Compound; Case; Theory; d_min(Co-Al) [Å]; d_min(Co-Sc) [Å]; GB expansion along the plane normal, referenced to the clean GB [Å]
Co substituting for Sc at the Σ5 (310)[001] symmetric tilt grain boundary in L12 Al3Sc; 1.89 solute atoms per nm²; r²SCAN; 2.31; 2.54; -0.11